DFT results

compound & case & method & remark & result \\
\hline
amorphous indium-gallium oxide (3:1 In:Ga) & In atom (bonded to 6 O at 2.10 to 2.39 Å), pristine structure from quench run 7 & LAK on r2SCAN geometries & such values missed their lab check, which had only other elements; a learned potential made the glass & nuclear quadrupole interaction constant C_Q(¹¹⁵In) -156 MHz \\
amorphous In-Ga-Zn oxide (In:Ga:Zn = 3:2:1) & In atom (bonded to 6 O at 2.10 to 2.36 Å), defect-free, quenched sample 8 & LAK on r2SCAN geometries & such values missed their lab check, which had only other elements; a learned potential made the glass & nuclear quadrupole interaction constant C_Q(¹¹⁵In) 241 MHz \\
amorphous indium-zinc oxide (1:2 In:Zn) & In atom (bonded to 6 O; 3.84 Å from the defect) at an O vacancy (charge 0; the missing O was bonded to 2 In and 2 Zn; nearest metals Zn at 2.1 Å, Zn at 2.2 Å, In at 2.3 Å, In at 2.6 Å and Zn at 3.3 Å) & HSE06 on r2SCAN geometries & such values missed their lab check, which had only other elements; a learned potential made the glass & nuclear quadrupole interaction constant C_Q(¹¹⁵In) 141 MHz \\
amorphous oxide with a metal composition of In:Ga:Zn = 10:1:1 & In atom (bonded to 5 O; 3.98 Å from the defect) at interstitial H (charge -1; as H on metal; nearest metals Zn at 1.9 Å, Ga at 2.0 Å, In at 2.1 Å, In at 3.1 Å and In at 3.1 Å) & LAK on r2SCAN geometries & such values missed their lab check, which had only other elements; a learned potential made the glass; usually not the lowest form at this charge & nuclear quadrupole interaction constant C_Q(¹¹⁵In) 162 MHz \\
amorphous indium-gallium oxide (2:1 In:Ga) & In atom (bonded to 6 O; to 7 O without the defect; 3.91 Å from the defect) at an O vacancy (charge +2; the missing O was bonded to 2 In and 1 Ga; nearest metals In at 2.0 Å, In at 2.1 Å, Ga at 2.4 Å, In at 2.9 Å and Ga at 3.4 Å) & r2SCAN meta-GGA & such values missed their lab check, which had only other elements; a learned potential made the glass; includes a lasting rearrangement of the glass & nuclear quadrupole interaction constant C_Q(¹¹⁵In) 88 MHz; asymmetry η_Q of the quadrupole coupling tensor 0.70 \\
amorphous oxide with a metal composition of In:Ga:Zn = 5:1:3 & In atom (bonded to 5 O; 3.72 Å from the defect) at an O vacancy (charge 0; the missing O was bonded to 4 In; nearest metals In at 1.8 Å, In at 1.9 Å, In at 1.9 Å, In at 3.6 Å and In at 3.7 Å) & LAK on r2SCAN geometries & such values missed their lab check, which had only other elements; a learned potential made the glass & nuclear quadrupole interaction constant C_Q(¹¹⁵In) -297 MHz \\
amorphous indium-zinc oxide (2:1 In:Zn) & In atom (bonded to 6 O at 2.14 to 2.26 Å), pristine structure from quench run 3 & r2SCAN with semicore states & such values missed their lab check, which had only other elements; a learned potential made the glass & nuclear quadrupole interaction constant C_Q(¹¹⁵In) 186 MHz \\
amorphous oxide with a metal composition of In:Ga:Zn = 3:1:1 & In atom (bonded to 5 O and 1 H; to 6 O without the defect; 2.01 Å from the defect) at an O vacancy holding one H (charge +1; as H on metal; the missing O was bonded to 3 In and 1 Zn; nearest metals In at 2.1 Å, In at 2.2 Å, Zn at 2.6 Å, In at 2.7 Å and Zn at 2.9 Å) & LAK on r2SCAN geometries & such values missed their lab check, which had only other elements; a learned potential made the glass & nuclear quadrupole interaction constant C_Q(¹¹⁵In) -112 MHz \\
amorphous indium-zinc oxide (5:1 In:Zn) & In atom (bonded to 5 O; 2.05 Å from the defect) at an O vacancy (charge +2; the missing O was bonded to 3 In; nearest metals In at 1.9 Å, In at 2.0 Å, In at 2.2 Å, In at 3.7 Å and In at 3.9 Å) & LAK on r2SCAN geometries & such values missed their lab check, which had only other elements; a learned potential made the glass & nuclear quadrupole interaction constant C_Q(¹¹⁵In) -349 MHz \\
amorphous In-Ga-Zn oxide (In:Ga:Zn = 2:1:3) & In atom (bonded to 6 O at 2.08 to 2.50 Å), defect-free, quenched sample 6 & r2SCAN with semicore states & such values missed their lab check, which had only other elements; a learned potential made the glass & nuclear quadrupole interaction constant C_Q(¹¹⁵In) 191 MHz \\
amorphous indium-gallium oxide (1:2 In:Ga) & In atom (bonded to 5 O; 3.96 Å from the defect) at an O vacancy holding one H (charge +1; as H on metal; the missing O was bonded to 3 In and 1 Ga; nearest metals Ga at 1.9 Å, In at 2.1 Å, In at 2.3 Å, In at 2.7 Å and In at 3.6 Å) & HSE06 on r2SCAN geometries & such values missed their lab check, which had only other elements; a learned potential made the glass & nuclear quadrupole interaction constant C_Q(¹¹⁵In) 215 MHz \\
amorphous oxide with a metal composition of In:Ga:Zn = 4:1:1 & In atom (bonded to 6 O; 3.02 Å from the defect) at interstitial H (charge +1; as a hydroxyl; nearest metals Ga at 2.6 Å, In at 2.6 Å, In at 2.8 Å, In at 3.0 Å and In at 3.3 Å) & r2SCAN meta-GGA & such values missed their lab check, which had only other elements; a learned potential made the glass; the structure isn't a minimum in HSE06; includes a lasting rearrangement of the glass & nuclear quadrupole interaction constant C_Q(¹¹⁵In) 159 MHz; asymmetry η_Q of the quadrupole coupling tensor 0.57 \\
amorphous In-Ga-Zn oxide (In:Ga:Zn = 1:1:2) & In atom (bonded to 4 O; 3.74 Å from the defect) at an O vacancy holding one H (charge +1; as H on metal; the missing O was bonded to 2 Ga and 1 Zn; nearest metals Ga at 1.8 Å, Zn at 2.2 Å, Ga at 2.9 Å, Zn at 3.1 Å and Zn at 3.2 Å) & r2SCAN meta-GGA & such values missed their lab check, which had only other elements; a learned potential made the glass; includes a lasting rearrangement of the glass; the sign means little, as η is near 1 & nuclear quadrupole interaction constant C_Q(¹¹⁵In) 266 MHz; asymmetry η_Q of the quadrupole coupling tensor 0.96 \\
amorphous In-Ga oxide (In:Ga = 1:5) & In atom (bonded to 6 O at 2.05 to 2.48 Å), defect-free, quenched sample 6 & LAK on r2SCAN geometries & such values missed their lab check, which had only other elements; a learned potential made the glass & nuclear quadrupole interaction constant C_Q(¹¹⁵In) -234 MHz \\
amorphous indium-gallium oxide (1:1 In:Ga) & In atom (bonded to 5 O at 2.01 to 2.51 Å), pristine structure from quench run 6 & r2SCAN with semicore states & such values missed their lab check, which had only other elements; a learned potential made the glass & nuclear quadrupole interaction constant C_Q(¹¹⁵In) -274 MHz \\
amorphous In-Zn oxide (In:Zn = 1:1) & In atom (with a share of the trapped electrons; neighbours O at 2.16, 2.18, 2.23, 2.24 and 2.25 Å; nearest metal Zn at 2.92 Å; 1.94 Å from the defect) at an O vacancy with one H 3.4 Å away (charge -1; as H on metal; the missing O was bonded to 3 In and 1 Zn; the metals nearest to the vacant site are Zn at 1.6 Å, In at 1.9 Å, In at 1.9 Å, In at 2.8 Å and In at 3.4 Å) & HSE06 on r2SCAN geometries & such values missed their lab check, which had only other elements; a learned potential made the glass; it may ionize in a larger cell; metals trap two of the electrons, and in HSE06 such forms are almost never as stable as charge +1; the sign means little, as η is near 1 & nuclear quadrupole interaction constant C_Q(¹¹⁵In) 60 MHz; asymmetry η_Q of the quadrupole coupling tensor 0.98 \\
In2O3 in the amorphous phase & In atom (bonded to 5 O; to 6 O without the defect; 2.33 Å from the defect) at an O vacancy (charge 0; the missing O was bonded to 3 In; nearest metals In at 1.9 Å, In at 2.0 Å, In at 2.3 Å, In at 2.5 Å and In at 3.4 Å) & r2SCAN meta-GGA & such values missed their lab check, which had only other elements; a learned potential made the glass; it may ionize in a larger cell; includes a lasting rearrangement of the glass; the sign means little, as η is near 1 & nuclear quadrupole interaction constant C_Q(¹¹⁵In) 205 MHz; asymmetry η_Q of the quadrupole coupling tensor 0.96 \\
amorphous oxide with a metal composition of In:Ga:Zn = 5:1:6 & In atom (bonded to 4 O; to 5 O without the defect; 2.32 Å from the defect) at an O vacancy with one H 2.7 Å away (charge -1; as H on metal; the missing O was bonded to 1 In, 1 Ga and 1 Zn; the metals nearest to the vacant site are Ga at 1.6 Å, Zn at 1.7 Å, In at 2.3 Å, Zn at 3.2 Å and Zn at 3.7 Å) & LAK on r2SCAN geometries & such values missed their lab check, which had only other elements; a learned potential made the glass; it may ionize in a larger cell; metals trap two of the electrons, and in HSE06 such forms are almost never as stable as charge +1 & nuclear quadrupole interaction constant C_Q(¹¹⁵In) -299 MHz \\
amorphous oxide with a metal composition of In:Ga:Zn = 4:2:3 & In atom (with a share of the trapped electrons; neighbours O at 2.08, 2.15 and 2.16 Å; nearest metal In at 2.83 Å; 4.87 Å from the defect) at interstitial H (charge -1; as a hydroxyl; nearest metals Zn at 2.4 Å, In at 2.7 Å, In at 2.8 Å, In at 2.8 Å and Ga at 3.4 Å) & r2SCAN meta-GGA & such values missed their lab check, which had only other elements; a learned potential made the glass; it may ionize in a larger cell; metals trap two of the electrons, and in HSE06 such forms are almost never as stable as charge +1; includes a lasting rearrangement of the glass & nuclear quadrupole interaction constant C_Q(¹¹⁵In) 282 MHz; asymmetry η_Q of the quadrupole coupling tensor 0.78 \\
amorphous In-Ga-Zn oxide (In:Ga:Zn = 2:1:2) & In atom (bonded to 6 O; to 5 O without the defect; 3.57 Å from the defect) at an O vacancy holding two H (charge 0; as two H on metals; the missing O was bonded to 1 In, 1 Ga and 1 Zn; nearest metals Ga at 1.7 Å, Zn at 2.1 Å, In at 2.2 Å, Zn at 3.4 Å and Ga at 3.5 Å) & HSE06 on r2SCAN geometries & such values missed their lab check, which had only other elements; a learned potential made the glass & nuclear quadrupole interaction constant C_Q(¹¹⁵In) 206 MHz \\
amorphous oxide with a metal composition of In:Ga:Zn = 2:3:1 & In atom (bonded to 5 O; 3.64 Å from the defect) at an O vacancy holding one H (charge -1; as H on metal; the missing O was bonded to 2 In and 2 Ga; nearest metals Ga at 1.8 Å, In at 2.4 Å, Ga at 2.5 Å, In at 3.1 Å and In at 3.3 Å) & r2SCAN meta-GGA & such values missed their lab check, which had only other elements; a learned potential made the glass; it may ionize in a larger cell; metals trap two of the electrons, and in HSE06 such forms are almost never as stable as charge +1 & nuclear quadrupole interaction constant C_Q(¹¹⁵In) 201 MHz; asymmetry η_Q of the quadrupole coupling tensor 0.60 \\
amorphous oxide with a metal composition of In:Ga:Zn = 3:1:2 & In atom (bonded to 6 O; 3.84 Å from the defect) at an O vacancy (charge 0; the missing O was bonded to 1 In and 2 Zn; nearest metals Zn at 1.7 Å, Zn at 1.8 Å, In at 1.8 Å, In at 3.2 Å and Ga at 3.5 Å) & r2SCAN meta-GGA & such values missed their lab check, which had only other elements; a learned potential made the glass & nuclear quadrupole interaction constant C_Q(¹¹⁵In) -216 MHz; asymmetry η_Q of the quadrupole coupling tensor 0.57 \\
amorphous InGaZnO4 (cooled at 3 K/ps) & In atom (neighbours O at 2.02, 2.02, 2.07 and 2.16 Å; nearest metal Ga at 2.99 Å; 2.36 Å from the defect) at an O vacancy (charge +2; the missing O was bonded to 2 In, 1 Ga and 1 Zn; nearest metals Zn at 2.3 Å, Ga at 2.3 Å, In at 2.4 Å, In at 2.4 Å and Zn at 3.7 Å) & r2SCAN meta-GGA & such values missed their lab check, which had only other elements; a learned potential made the glass & nuclear quadrupole interaction constant C_Q(¹¹⁵In) 440 MHz; asymmetry η_Q of the quadrupole coupling tensor 0.27 \\
amorphous oxide with a metal composition of In:Ga:Zn = 1:1:4 & In atom (bonded to 6 O; 3.96 Å from the defect) at an O vacancy holding one H (charge -1; as H on metal; the missing O was bonded to 1 In and 2 Zn; nearest metals Zn at 1.6 Å, Zn at 1.8 Å, In at 1.8 Å, In at 2.8 Å and Zn at 2.8 Å) & r2SCAN meta-GGA & such values missed their lab check, which had only other elements; a learned potential made the glass; metals trap two of the electrons, and in HSE06 such forms are almost never as stable as charge +1 & nuclear quadrupole interaction constant C_Q(¹¹⁵In) 169 MHz; asymmetry η_Q of the quadrupole coupling tensor 0.55 \\